* GaN, defect pair of an As substitutional on N and a Mn substitutional on Ga (As_N–Mn_Ga), charge -1, spin 5/2, about C3v symmetry, nucleus: Ga with 4 N at 1.96 to 1.98 Å, 5.66 Å from the atom with the most spin: hybrid DFT (HSE06) (remark: the isotropic part lacks core polarization) smallest-magnitude principal value of the ⁶⁹Ga hyperfine tensor -1.59 MHz, gallium-69 hyperfine parameter along the principal axis of second-strongest coupling -2.20 MHz, gallium-69 hyperfine parameter along the principal axis of strongest coupling -2.20 MHz